Task: estimate the r2SCAN+rVV10 result for wurtzite AlN with Mg on 16.7% of the cation sites and Ge on 16.7% of the cation sites (stress-free, one quasi-random Al32Mg8Ge8N48 cell).
Answer: Bader charge of Mg (average) 1.70 e

Task: estimate the HSE06 ΔSCF on r2SCAN+rVV10 geometries result for an F atom (in F5W; bonded to W; accepting 2 H bonds from N; one of 4 alike) of reacted WF6 (split into F5H2NW (with NH2 from the slab, on N) and F (on Al)) on AlN(10-10) fully covered with Al-NH₂ and N-H groups (one NH₂ per top Al, one H per top N) (coverage 1.08 per nm²) (remark: its lab check passed, but had no case like this; other products may be lower).
Answer: F 1s binding energy (referenced to the vacuum level of the adsorbate-free surface, calibrated to one measured line) 689.21 eV

Task: estimate the harmonic transition-state theory on r2SCAN+rVV10//rev-vdW-DF2 result for the reaction Ru(C2H4)Cp(CO)2* → RuCp(CO)2* + C2H4* on Ru(0001) (remark: the same calculation in rev-vdW-DF2 missed its lab check on barriers; a ligand is bound by another atom than usual; an adsorbate's ring lies on the surface, and has nearly left its metal; the path may rise further; only an estimate, as no saddle converged).
Answer: log10(kf/s⁻¹) at 200 °C 7.1, log10(kf/s⁻¹) at 300 °C 8.0 and log10(kf/s⁻¹) at 400 °C 8.7

Q: What does PBEsol on HSE06 geometries give for an Al atom occupying a Si lattice site paired with an Al atom occupying a Si lattice site in 4H-silicon carbide (4H polytype, charge -1, spin 1/2, on the hexagonal site of Si and the hexagonal site of Si, about Cs symmetry, nucleus: Si with 4 C at 1.83 to 1.90 Å, 1.83 Å from the atom with the most spin, mean of 2 alike) (remark: the isotropic part lacks core polarization)?
A: The isotropic hyperfine interaction with the ²⁹Si nucleus is 11.3 MHz and the anisotropic ²⁹Si hyperfine constant b (A∥ = a + 2b) is 0.00 MHz.